Compound  Case  Theory  Remark  ZPE correction to the forward barrier (H) [eV]  Zero-point correction to the forward migration or reaction barrier for ²H [eV]  ZPE correction to the reverse activation energy (H) [eV]  Zero-point vibrational energy correction to the reverse activation barrier, deuterium isotope [eV]  Reaction-energy shift from zero-point motion for ¹H [eV]  ZPE correction to the reaction energy (D) [eV]
V_O near the interface of an amorphous Al₂O₃ layer on bixbyite In₂O₃(001)  7.3 Å into the bixbyite In2O3 from interface 1, total charge 0, reaction: the O vacancy + H2 → 2 H on its cations  r2SCAN  one path at one site in one model; an end point may not be fully relaxed; may include a change elsewhere in the stack; only H's modes are counted; not checked against measurements  -0.141  -0.100  -0.079  -0.056  -0.062  -0.044